First-principles data

Formula & Case & Method & Remark & Result \\
\hline
dimerized Si(100)-(2×1) with one NH2 at the same end of every dimer in the row and one H at the opposite end & etch step (*Si)2(*SiH)Si(NH2) + H2O(g) + H2O(g) → (*Si)2Si(NH2)(OH) + *SiH2 + H2O(g) (H2O breaking the Si-Si dimer bond, with a second H2O as the proton's relay), 1.18 nm² slab model & r2SCAN+rVV10 & - & zero-point correction ΔE_ZPE to the adsorption energy of the co-adsorbed reactant pair 0.17 eV; ZPE contribution to the overall reaction energy (reactants and products both separated) 0.03 eV \\
amorphous SiO2 with an OH coverage of 4.1 nm⁻² & etch step (*O)SiF3 + HCl(g) + H2O(g) → *OH + H2O(g) + SiClF3(g) (HCl breaking the last Si-O back bond, with H2O as the proton's relay; once the site has reacted with 2 HF), 1.45 nm² cell, Si site starting with 1.56, 1.57 and 1.57 Å bonds to F and one 1.60 Å bond to O & r2SCAN+rVV10 & a proton is already shared or passed in the adsorbed state; one patch of a glass that a learned potential made; one site of one small amorphous model; the surface is metastable, as it has a lower form & ΔZPE of co-adsorption of both reactants, pre-reaction 0.18 eV \\